Simulation summary

LaPtSb (P63mc) was studied in isotropic Eliashberg theory in r2SCAN, where its isotropic Eliashberg T_c (r2SCAN) equals 0.0 K.
In4Mg3Ca (P4/mmm) was studied in DFT (PBEsol), where its crystal density equals 5.07 g cm⁻³ and its density of states at the Fermi level equals 0.42 per eV per atom.
Experimentally, Ir2P (Fm-3m) has a density of 16.163 g/cm³ (x-ray). Within r2SCAN meta-GGA, Ir2P (Fm-3m) is found to have a crystal density of 16.16 g cm⁻³, a ΔE vs. competing phases of -61 meV atom⁻¹, a cohesive energy (E_coh) of 6.35 eV atom⁻¹ and a density of states at the Fermi level of 0.25 per eV per atom.
VLi5Si2O9 (P1) was studied in r2SCAN meta-GGA, where its crystal density equals 2.59 g cm⁻³, its ΔE vs. competing phases equals 72 meV atom⁻¹ and its cohesive energy (E_coh) equals 5.42 eV atom⁻¹.